DFT results

Calculations on Sb substituting for Ge in La2Rh3Ge [P63/mmc] (1 in 6) with GGA-PBEsol yield a substitution energy E$_{sub}$ of 0.0 eV. With GGA-PBEsol, we obtain for S$_{O}$ in reidite (zirconium(IV) silicate) [No. 88] (1 of 16 replaced) a substitution energy E$_{sub}$ of 5.2 eV. Calculations on Li substituting for Si (site 5 of 5) in SiC [P3m1] (1 in 35) with r²SCAN+rVV10 yield a substitution energy E$_{sub}$ of 5.6 eV. With LDA, we obtain for Sb$_{In}$ in CuAu-type copper indium disulfide (1 of 8 replaced) (remark: doubtful: it includes the strain energy of another functional's geometry) a substitution energy E$_{sub}$ of 2.0 eV. With HSE06, we obtain for W$_{Ti}$ (7-fold site) in monoclinic Ti$_2$PdNiSi$_4$ [No. 6] (1 of 8 replaced) (remark: doubtful: it includes the strain energy of another functional's geometry) a substitution energy E$_{sub}$ of 2.3 eV. Calculations on Ni substituting for Fe in Nb2Fe3Co [R-3m] (1 in 12) with PET-OMat-S (machine-learned potential) yield a substitution energy E$_{sub}$ of 0.0 eV. Calculations on a vanadium atom occupying a Cr lattice site in monoclinic CrPd$_3$Au$_2$ [No. 10] (1 of 4 replaced) with r²SCAN (remark: doubtful: it includes the strain energy of another functional's geometry) yield a substitution energy E$_{sub}$ of -0.4 eV. With BEEF-vdW, we obtain for Ta$_{Nb}$ in monoclinic LaNb$_2$Fe$_9$ [No. 12] (1 of 6 replaced) (remark: doubtful: it includes the strain energy of another functional's geometry) a substitution energy E$_{sub}$ of -0.2 eV. With AM05, we obtain for Zr$_{Ta}$ (site 1 of 2) in rhombohedral TiTaC [No. 160] (1 of 8 replaced) (remark: doubtful: it includes the strain energy of another functional's geometry) a substitution energy E$_{sub}$ of 0.0 eV. With MS-B86bl, we obtain for Bi$_{V}$ in trigonal CV$_2$ [No. 164] (1 of 18 replaced) (remark: doubtful: it includes the strain energy of another functional's geometry) a substitution energy E$_{sub}$ of 5.3 eV. With r²SCAN, we obtain for Ti$_{Mo}$ in trigonal molybdenum hemicarbide (Mo$_2$C) [No. 162] (1 of 18 replaced) a substitution energy E$_{sub}$ of -1.6 eV. With MACE-MPA-0 (machine-learned potential), we obtain for Au$_{In}$ (site 1 of 2) in bixbyite diindium trioxide (1 of 16 replaced) a substitution energy E$_{sub}$ of 5.0 eV.